First-principles data

Task: estimate the LDA result for ZrTi2NbN4 in No. 99.
Answer: D(E) averaged from about 0.4 eV below to about 0.4 eV above EF 0.436 states/eV per atom

Task: estimate the r2SCAN result for the point defect Si(Ga) in LaRh2GaGe in No. 107 (substitution level 1/5).
Answer: D(E) averaged from about 0.4 eV below to about 0.4 eV above EF 0.470 states/eV per atom

Task: estimate the r2SCAN result for the neutral point defect N(i) in MgRhSi2 in No. 63 (cell size N_atoms = 32).
Answer: D(E) averaged from about 0.4 eV below to about 0.4 eV above EF 0.243 states/eV per atom

Q: What does HSE06 give for the neutral point defect F(i) in FrPbCO3F in No. 187 (cell size N_atoms = 28) (remark: doubtful: the k-mesh, or the interpolation on it, may be too coarse)?
A: The calculated largest gap near EF is 4.615 eV.

Task: estimate the PBEsol result for the neutral point defect Ir(Rh) in BaRhIrSn2 in No. 129 (cell size N_atoms = 30).
Answer: D(E) averaged from about 0.4 eV below to about 0.4 eV above EF 0.656 states/eV per atom

Q: What does r2SCAN give for Cu3Al in No. 156?
A: The D(E) averaged from about 0.2 eV below to about 0.2 eV above EF is 0.304 states/eV per atom.

Q: What does optB88-vdW give for La2MnAuN in No. 123 (remark: doubtful: it includes the strain energy of another functional's geometry)?
A: The ΔHf is -0.86 eV atom⁻¹.

Task: estimate the PBEsol result for the neutral point defect Mo(Ta) (site 3 of 4) in Ta5MoN6 in No. 174 (pure-element reservoirs, 36-atom supercell).
Answer: formation energy E_f 2.29 eV

Q: What does PET-OMat-S (machine-learned potential) give for CdZn4Se2Te3 in No. 160 (remark: without LO-TO splitting)?
A: The ω_max(Γ) is 212 cm⁻¹.

Q: What does r2SCAN+SOC give for the point defect Zn(Ag) in CaAg2In5 in No. 71 (substitution level 1/6)?
A: The D(E) averaged from about 0.4 eV below to about 0.4 eV above EF is 0.294 states/eV per atom.

Task: estimate the PBEsol result for a (110) film of MgNi2Ga (~8 Å thick, outermost Ga replaced by Sn).
Answer: D(E) averaged from about 0.2 eV below to about 0.2 eV above EF 0.619 states/eV per atom

Q: What does LDA give for the neutral point defect v(Nb) (14-fold site) in Nb3VRu4 in No. 123 (cell size N_atoms = 32)?
A: The D(E) averaged from about 0.4 eV below to about 0.4 eV above EF is 0.881 states/eV per atom.

Task: estimate the LDA result for Zr3PtCu2Al3 in No. 157.
Answer: D(E) averaged from about 0.4 eV below to about 0.4 eV above EF 0.571 states/eV per atom

Q: What does SevenNet-0 (machine-learned potential) give for Mg2Nb2O7 in No. 12?
A: The wavenumber of the lowest-lying optical phonon at the Brillouin zone centre (negative if imaginary) is -26.27 cm⁻¹.

Q: What does HSE06 give for a neutral Ir vacancy in TaIrCo4 in F-43m (24-atom cell) (remark: doubtful: the run may have ended in a false, metastable or unconverged electronic or spin state)?
A: The D(E) averaged from about 0.4 eV below to about 0.4 eV above EF is 0.384 states/eV per atom, the spin polarization ratio near the Fermi energy is -20.09 % and the net spin magnetisation per cell is 28.64 μB.

Q: What does PBEsol give for the Y5PtZn4 (1 0 1) surface in No. 123 (6.9-Å-thick slab)?
A: The E_surf is 1.34 J/m2.

Q: What does r2SCAN+rVV10 give for the CrMoCN (11-20) surface in No. 164 (5.5-Å-thick slab) (remark: doubtful: it includes the strain energy of another functional's geometry)?
A: The E_surf is 3.12 J/m2.

Q: What does r2SCAN give for the Ta4Mo3 (0 0 1) surface in No. 12 (14.1-Å-thick slab)?
A: The D(E) averaged from about 0.2 eV below to about 0.2 eV above EF is 0.903 states/eV per atom.

Q: What does LDA give for the (101) surface of CuAl5 in P4/mmm (8.2 Å film) (remark: doubtful: it includes the strain energy of another functional's geometry)?
A: The E_surf is 1.19 J/m2.

Task: estimate the r2SCAN+D4 result for C substituting for N in InGaNAs in Pmc21 (1 in 8).
Answer: energy of substitution 2.38 eV

Q: What does r2SCAN give for the (100) surface of Ti5Zn2Al in I4/mmm (5.9 Å film)?
A: The D(E) averaged from about 0.2 eV below to about 0.2 eV above EF is 1.318 states/eV per atom.

Task: estimate the r2SCAN+rVV10 result for a neutral Pb-on-In antisite in a sheet of In2PbF4 (28-atom cell, from the pure elements).
Answer: formation energy E_f 1.53 eV

Task: estimate the PBEsol result for the SrIrNiSb2 (1 0 0) surface in No. 129 (11.4-Å-thick slab).
Answer: D(E) averaged from about 0.2 eV below to about 0.2 eV above EF 0.655 states/eV per atom

Q: What does HSE06 give for the HgZn3STe3 (11-20) surface in No. 156 (10.6-Å-thick slab)?
A: The VBM depth below vacuum is 5.52 eV.